Simulation summary

pristine Ru(0001), C atom (bonded to 3 H and C; C-C 1.50 Å; one of 2 alike) of intact adsorbed (3-aminopropyl)triethoxysilane, coverage 0.63 × 10¹⁴ cm⁻²
functional: RPBE ΔSCF on r2SCAN+rVV10 geometries
remark: not checked against measurements
core-level C 1s binding-energy shift (relative to C bonded to 3 H and C in gaseous APTES, after adding the adsorbate-free surface's work function): -0.33 eV

bare Co(0001), C atom (in C7H10Pt; bonded to H, 2 C and Pt) of reacted Pt(MeCp)Me3 (split into C7H10Pt (on Co) and 2 × CH3 (on Co)), coverage 1.19 per nm²
functional: r2SCAN ΔSCF on r2SCAN+rVV10 geometries
remark: not checked against measurements; other products may be lower
core-level C 1s binding-energy shift (relative to C bonded to H, 2 C and Pt in gaseous Pt(MeCp)Me3, C-C 1.43 Å, C-Pt 2.33 Å, after adding the adsorbate-free surface's work function): -0.80 eV
initial-state part of the C 1s shift (relative to C bonded to H, 2 C and Pt in gaseous Pt(MeCp)Me3, C-C 1.43 Å, C-Pt 2.33 Å, after adding the adsorbate-free surface's work function): 1.59 eV
final-state (screening) part of the C 1s shift (relative to C bonded to H, 2 C and Pt in gaseous Pt(MeCp)Me3, C-C 1.43 Å, C-Pt 2.33 Å, after adding the adsorbate-free surface's work function): -2.39 eV